Simulation summary

Task: estimate the r2SCAN on r2SCAN+rVV10 geometries result for a surface Hf atom (bonded to 4 O and 2 F, and to F of the adsorbate; 0.9 Å below the adsorbate-free surface's top heavy atom) beside reacted HF (split into F (on Hf) and H (on O)) on HfO2(001) (monoclinic, fluorinated, bridging F: 7.6 nm⁻²) (coverage 0.95 per nm²) (remark: one of several forms of this termination; the surface is metastable, as it has a lower form; other products may be lower).
Answer: Q_Bader of Hf (ground state) 2.73 e and q_Bader(Hf) with the core hole (hole charge included) 2.93 e